First-principles data

compound; case; functional; remark; adiabatic electron affinity [eV]; vertical detachment energy of the anion [eV]
gaseous Rh(MeCp)(C2H4)2; name: bis(ethylene)(methylcyclopentadienyl)rhodium; r2SCAN-D4//ωB97X-D3(BJ); "not checked against measurements; the ion is at best metastable"; -0.06; 0.46